DFT results

Formula & Symmetry & System & Method & Result \\
\hline
Br$_2$Cl$_2$Cs$_2$Pb (100) & I4/mmm, tetragonal & 8.4 Å film & HISS & calculated direct band gap 3.939 eV \\
S$_5$SeSn$_2$Zr & Cm, monoclinic & nanosheet, 1 layer & HSE06+D3 & cleavage energy E$_{cl}$ 0.21 J/m² \\